crystal  system  functional  remark  log10 of the binding constant at 25 °C
formation of [Co(C2H3N3)(H2O)5]²⁺ from [Co(H2O)6]²⁺ and C2H3N3 in aqueous solution with release of H2O  ligand, in any protonation state: 1,2,3-triazole  LC-ωPBE-D3(BJ)/SMD//B3LYP-D4 with no outer waters  the same calculation in ωB97M-V/SMD missed its lab check; the method's mean absolute error on like measurements is 8.8 log units  1.6